formula & symmetry & system & functional & remark & conduction band minimum below the vacuum level [eV] & lab value \\
\hline
Si & Ia-3 & (110) surface, 9.3 Å film, hydrogen-capped & r²SCAN & - & 3.90 & - \\
Al$_4$GaPAs$_4$(11-20) slab & R3m & t$_{film}$ = 6.0 Å & PBEsol+D3(BJ)-ATM & - & 5.12 & - \\
WSSe & P-3m1 & freestanding sheet, 2 layers thick & optB88-vdW & doubtful & 3.47 & - \\
GaInP$_2$(100) slab & Pmn2$_1$ & t$_{film}$ = 8.0 Å & HSE06@PBE & - & 3.46 & - \\
GaAlP2 & R3m & (11-20) surface, 5.8 Å film & RPBE & - & 5.00 & - \\
Bi2Sb2STe5 & Pm & sheet, 2 layers & DFT-LDA & doubtful & 5.03 & - \\
HgPSe$_3$ & C2/c & freestanding sheet, 1-layer slab & r2SCAN+rVV10 & - & 4.23 & - \\
CdMgTe$_2$(11-20) slab & R3m & t$_{film}$ = 6.9 Å & r²SCAN & - & 3.39 & - \\
In$_3$AsSb$_2$(010) slab & Imm2 & t$_{film}$ = 6.8 Å & HSE & - & 4.20 & - \\
ZrGeTe$_4$(110) slab & Cmc2$_1$ & t$_{film}$ = 7.7 Å & GGA-PBE & - & 4.29 & - \\
GeSi3 & C2/m & (001) surface, 6.7 Å film, hydrogen-capped & HSE06@PBE & - & 3.19 & - \\
PtK$_2$F$_6$(10-10) slab & P-3m1 & t$_{film}$ = 5.1 Å & HSE06@PBE & - & 2.58 & - \\
CaMgSi & Pnma & (001) surface, 4.1 Å film & GGA-PBEsol & - & 2.21 & - \\
TiAu$_2$MgGe$_2$(11-20) slab & R3m & t$_{film}$ = 4.3 Å & GGA-PBE & - & 4.16 & - \\
stishovite (SiO$_2$) & - & (110) surface plane, t$_{film}$ = 8.9 Å & GGA-PBEsol & - & 4.25 & SiO2 (amorphous): electron affinity 0.9 eV (300 K, approximate) \\
SnO$_2$(100) slab & I4/m & t$_{film}$ = 5.4 Å & PBE+D3 & - & 7.04 & SnO2 (P42/mnm): electron affinity 4.8 eV \\